Computed values

Formula  System  Method  Remark  Overall reaction energy per atom removed [eV]
fluorinated (-111)-oriented slab of monoclinic ZrO2 with 18.0 × 10¹⁴ fluorine atoms per cm²  reaction Zr* + 4 F* + 4 HI(g) → Zr vacancy + ZrI4(g) + 4 HF(g) at a top Zr atom (originally bonded to already come out onto the surface, 6.4 Å from its site, and has 6 F), with surface reconstruction, 1.33 nm² surface cell  r2SCAN+rVV10  this method missed its lab check on which materials etch; the surface has many rebuilt forms, and lower ones may exist; the surface is metastable, as it has a lower form  3.67